Within DFT (r2SCAN), Hf$_{4}$C$_{2}$BiSe (space group P$\bar{6}$m2) is found to have a heat of formation of -0.98 eV per atom.
Within DFT (r2SCAN), HoLu2N3 (space group P-3m1) is found to have a heat of formation of -2.06 eV per atom.
Al$_{2}$RhC$_{4}$O$_{4}$Cl$_{7}$ (space group P$\bar{1}$) was studied in r2SCAN+rVV10, where its heat of formation equals -1.20 eV per atom.
Within DFT (r2SCAN), NbNiRuPt (space group Pmmm) is found to have a heat of formation of -0.44 eV per atom.
U$_{2}$FeAl$_{20}$ (space group I$\bar{4}$2m) was studied in DFT (r2SCAN), where its heat of formation equals -0.09 eV per atom.
LaFeC$_{2}$ (space group Amm2) was studied in DFT (r2SCAN), where its heat of formation equals -0.21 eV per atom.
Sc$_{2}$Ru$_{3}$Cu (space group R$\bar{3}$m) was studied in DFT (r2SCAN), where its heat of formation equals -0.34 eV per atom.
Within DFT (r2SCAN), V$_{8}$Ir (space group I4/mmm) is found to have a heat of formation of -0.26 eV per atom.